Calculated properties

Ca2LaAu2, (101)-oriented film, thickness ≈ 8 Å, indices referred to the ordered cell, Ba substituted for the outermost Ca by HSE06 (remark: doubtful: this k-mesh is coarse for a metal) -> work function 2.52 eV
Pb3Sn2SSe4 (I4/mmm), (100) surface, 6.4 Å film by LDA (remark: doubtful) -> work function 4.32 eV
ScTeSe4 (C2/m), two-dimensional crystal, 1L by r2SCAN+D3(BJ) -> work function 6.12 eV
ZrTiN (C2/m), (010) surface, 9.5 Å film by PBEsol -> work function 3.07 eV
CoPtSe4 (P2/m), sheet, 1 layer by r2SCAN+rVV10 -> work function 5.76 eV
MgIn2P2(10-10) slab (P63/mmc), 13.6 Å thick by HSE06 -> work function 5.12 eV
TiV6Mo5(010) slab (Cmmm), 19.4 Å thick by vdW-DF3-opt2 -> work function 4.89 eV
Pt2Ag5, (100) film, about 9 Å thick ({310} on the underlying cubic axes), with Li for the outermost Ag by PBEsol -> work function 4.56 eV